First-principles data

1. SrFeSn3 (space group #107): r2SCAN ωp 3.79 eV, root-mean-square Fermi velocity 4.94 ×10⁵ m/s, ρ·λ 19.6 ×10⁻¹⁶ Ω m², smallest intraband plasma frequency 3.29 eV, largest principal plasma frequency 4.02 eV, ρ0λ along the best axis 17.7 ×10⁻¹⁶ Ω m²
2. GdPd3 (space group Pm-3m): r2SCAN ωp 4.52 eV, root-mean-square Fermi velocity 7.22 ×10⁵ m/s, ρ·λ 17.7 ×10⁻¹⁶ Ω m²
3. Ba2TaS4 (space group #139): r2SCAN+rVV10 ωp 2.61 eV, root-mean-square Fermi velocity 5.05 ×10⁵ m/s, ρ·λ 40.6 ×10⁻¹⁶ Ω m², smallest intraband plasma frequency 0.29 eV, largest principal plasma frequency 3.19 eV, ρ0λ along the best axis 27.2 ×10⁻¹⁶ Ω m²
4. ScNi4Si (space group #65): r2SCAN ωp 4.55 eV, root-mean-square Fermi velocity 4.07 ×10⁵ m/s, ρ·λ 10.3 ×10⁻¹⁶ Ω m², smallest intraband plasma frequency 4.10 eV, largest principal plasma frequency 5.03 eV, ρ0λ along the best axis 9.10 ×10⁻¹⁶ Ω m²
5. Yb2Pb (space group P63/mmc): r2SCAN ωp 1.62 eV, root-mean-square Fermi velocity 2.57 ×10⁵ m/s, ρ·λ 60.5 ×10⁻¹⁶ Ω m², smallest intraband plasma frequency 1.61 eV, largest principal plasma frequency 1.62 eV, ρ0λ along the best axis 54.2 ×10⁻¹⁶ Ω m²
6. SrMg22Ga6 (space group #225): r2SCAN ωp 3.54 eV, root-mean-square Fermi velocity 5.54 ×10⁵ m/s, ρ·λ 24.8 ×10⁻¹⁶ Ω m²
7. SrCaAl2Si2 (space group #164): r2SCAN ωp 4.04 eV, root-mean-square Fermi velocity 6.34 ×10⁵ m/s, ρ·λ 19.7 ×10⁻¹⁶ Ω m², smallest intraband plasma frequency 3.03 eV, largest principal plasma frequency 4.46 eV, ρ0λ along the best axis 16.4 ×10⁻¹⁶ Ω m²
8. BaAg3In4 (space group #123): r2SCAN ωp 5.60 eV, root-mean-square Fermi velocity 8.39 ×10⁵ m/s, ρ·λ 13.9 ×10⁻¹⁶ Ω m², smallest intraband plasma frequency 3.71 eV, largest principal plasma frequency 6.34 eV, ρ0λ along the best axis 11.0 ×10⁻¹⁶ Ω m²
9. Ca2NiB10 (space group Pbam): r2SCAN ωp 1.45 eV, root-mean-square Fermi velocity 3.62 ×10⁵ m/s, ρ·λ 88.7 ×10⁻¹⁶ Ω m², smallest intraband plasma frequency 1.11 eV, largest principal plasma frequency 1.76 eV, ρ0λ along the best axis 62.1 ×10⁻¹⁶ Ω m²
10. Mg4NiAu3 (space group #123): r2SCAN ωp 7.06 eV, root-mean-square Fermi velocity 9.93 ×10⁵ m/s, ρ·λ 10.3 ×10⁻¹⁶ Ω m², smallest intraband plasma frequency 5.98 eV, largest principal plasma frequency 7.55 eV, ρ0λ along the best axis 9.19 ×10⁻¹⁶ Ω m²
11. Sc3BrCl7 (space group #8): r2SCAN+rVV10 ωp 1.48 eV, root-mean-square Fermi velocity 2.26 ×10⁵ m/s, ρ·λ 52.6 ×10⁻¹⁶ Ω m², smallest intraband plasma frequency 0.11 eV, largest principal plasma frequency 1.85 eV, ρ0λ along the best axis 34.9 ×10⁻¹⁶ Ω m²
12. NbRhP2 (space group #62): r2SCAN ωp 3.42 eV, root-mean-square Fermi velocity 4.22 ×10⁵ m/s, ρ·λ 19.4 ×10⁻¹⁶ Ω m², smallest intraband plasma frequency 2.70 eV, largest principal plasma frequency 3.76 eV, ρ0λ along the best axis 15.6 ×10⁻¹⁶ Ω m²